Simulation summary

formula; symmetry; theory; crystallographic density Dx [g/cm^3]; E_hull (compound itself excluded from the hull) [meV atom⁻¹]; cohesive energy per atom [eV per atom]
triclinic Mn₅Ni₂O₁₂; P-1; PBE; 5.06; 26; 4.98